At the GGA-PBEsol level, the Al_Pt defect (11-fold site) in Pt2Si (platinum silicide) [P31m] (on 1 of 18 sublattice sites) shows a density of electronic states g(E) within roughly 0.4 eV on either side of the Fermi level of 0.197 states/eV per atom. According to OFR2, the Cd_Al defect in intermetallic Ti3Mo3PtAl [R3] (on 1 of 4 sublattice sites) has a density of electronic states g(E) within roughly 0.4 eV on either side of the Fermi level of 0.906 states/eV per atom. At the r2SCAN meta-GGA level, Pt substituting for Ir (4-fold site) in Mg2Ir5AlB2 [P4/mbm] (1 in 20) shows a density of electronic states g(E) within roughly 0.4 eV on either side of the Fermi level of 0.244 states/eV per atom. According to GGA-PBEsol, Cd substituting for In in MgSc2In [Cmcm] (1 in 12) has a density of electronic states g(E) within roughly 0.4 eV on either side of the Fermi level of 0.815 states/eV per atom.